First-principles data

1. a C dangling bond (backed by three C, a C on a Si site of the top layer) near the interface of SiO2 on the polar faces of 4H-SiC (model 4), 0.9 Å into the 4H-SiC from interface 1, the Si face, (0001), of 4H-SiC against SiO2, total charge 0, reaction: C• + H2 → C-H + H: HISS (remark: one path at one site in one model; the same calculation in HSE06 missed its lab check) energy barrier from the initial state to the transition state 0.62 eV, reverse energy barrier 0.28 eV, reaction energy, ΔE 0.34 eV